{"formula": "beta-Si3N4", "sg": "P63/m", "case": "C on Si's site, charge -1, spin 1/2, about C1 symmetry, nucleus: Si with 4 N at 1.72 to 1.77 Å, 3.0 Å from the atom with the most spin", "xc": "r2SCAN on HSE06 geometries", "remark": "this charge is never the stable one", "net spin on the atom (in its Voronoi cell) [electrons]": 0.024}
{"formula": "BF₃ on the (001) face of fluorinated monoclinic HfO₂ with 7.6 bridging F/nm²", "case": "adsorbed without dissociation, 0.95/nm²", "xc": "r2SCAN+rVV10", "remark": "one of several forms of this termination; the surface is metastable, as it has a lower form", "deformation energy of the surface [eV]": 1.10, "deformation energy of the adsorbate [eV]": 2.31, "interaction energy of the deformed adsorbate and surface [eV]": -4.97, "nonlocal dispersion term of the adsorption energy [eV]": -0.30, "zero-point energy change on adsorption [eV]": 0.04, "highest harmonic wavenumber of the adsorbate [cm-1]": 1293}
{"formula": "gaseous SiCl2(NMe3)⁻", "case": "doublet, in loosely held pieces, anion of: dichloro(trimethylamine)silicon", "xc": "ωB97X-D3(BJ)", "Hirshfeld charge on the Si atom [e]": -0.10, "least positive Hirshfeld charge on one Cl atom [e]": -0.74, "most positive Hirshfeld charge on one Cl atom [e]": -0.26, "Hirshfeld spin population on the Si atom": 0.78, "lowest Hirshfeld spin population on one Cl atom": 0.00, "highest Hirshfeld spin population on one Cl atom": 0.09}
{"formula": "Al_2 cluster on TiN(111) with O at 100% of the next-layer N sites", "case": "lowest in energy among the heaped or upright isomers", "xc": "r2SCAN+rVV10", "remark": "an idealized termination", "shortest Al-Al distance within the cluster [Å]": 2.77, "shortest distance to a surface O atom [Å]": 1.87, "net Bader charge on the cluster [e]": 1.88, "net Hirshfeld spin moment on the cluster [μB]": 0.0, "adhesion energy against the free cluster frozen in this shape (positive if bound) [eV]": 4.21}
{"formula": "a-Al₂O₃ with OH coverage of 7.2 nm⁻²", "case": "O atom (bonded to C, and to Al of the surface) of intact adsorbed benzaldehyde, areal coverage of 0.90 per square nanometer", "xc": "r2SCAN on r2SCAN+rVV10 geometries", "remark": "one small patch, and a learned potential made the glass; the surface is metastable, as it has a lower form; less sure, as electrons probably drifted into a level that the hole pulls down", "Bader charge of O (with the core hole, counting its charge) [e]": -0.75, "adsorbate's gain of Bader electrons with the core hole (which overstates the charge transfer)": 0.18}
{"formula": "5-layer stack of WS2 in AbA BcB CbC AcA CbC stacking", "case": "site letters run upward through the stack, cations lowercase and anions uppercase", "xc": "DFT (LDA)", "remark": "not checked against measurements", "mean electrostatic potential at layer 2's atoms minus layer 1's (from the bottom) [mV]": -66.5, "mean electrostatic potential at layer 3's atoms minus layer 2's (from the bottom) [mV]": -0.2, "mean electrostatic potential at layer 4's atoms minus layer 3's (from the bottom) [mV]": 77.7, "mean electrostatic potential at layer 5's atoms minus layer 4's (from the bottom) [mV]": -90.2}
{"formula": "amorphous In-Ga-Zn-O (In:Ga:Zn = 2:1:1)", "case": "O atom (bonded to 3 In and 1 Zn; 3.14 Å from the defect) at an O vacancy (charge +2; the missing O was bonded to 3 In and 1 Zn; nearest metals In at 2.4 Å, Zn at 2.5 Å, In at 2.6 Å, In at 2.6 Å and In at 3.4 Å)", "xc": "DFT-r2SCAN", "remark": "not checked against measurements; a learned potential made the glass; without the cell's charged background, about 0.2 eV higher per unit of positive charge; with the core hole its sign may differ", "initial-state O 1s binding-energy shift (relative to its element's mean in the defect-free film) [eV]": -0.03, "initial-state O 1s binding-energy shift (relative to the same atom without the defect) [eV]": 0.06}
{"formula": "interstitial O in amorphous In-Ga oxide (In:Ga = 1:1)", "case": "at a site where it rests at charge 0 as a peroxide ion, with O bonded to Ga at 1.93 Å, Ga at 1.94 Å, and O bonded to Ga at 1.98 Å, In at 2.15 Å, Fermi level at the conduction band minimum, against ½O2", "xc": "DFT-HSE06", "remark": "a learned potential made the glass; not checked against measurements, and a related check on crystals missed; a single hole may be bound too weakly; one site in one model; includes a lasting rearrangement of the glass", "formation energy (charge -1) [eV]": 0.04}